{"formula": "TaNbMo2Se8", "case": "sheet, -0.75% uniaxial strain in its plane, at right angles to a shortest lattice vector", "xc": "LDA", "calculated E_g [eV]": 0.00}
{"formula": "tetragonal ordered Ge0.5Si0.5O2", "sg": "#141", "xc": "HSE06", "calculated E_g [eV]": 4.09}
{"formula": "monoclinic AlB3N4", "sg": "#12", "case": "pressurized to 6 GPa", "xc": "r2SCAN+rVV10", "calculated E_g [eV]": 2.32}
{"formula": "trigonal Cd2AsCl", "sg": "#156", "case": "(0001) in-plane biaxial strain of -3.6%", "xc": "GGA-PBE", "calculated E_g [eV]": 0.00}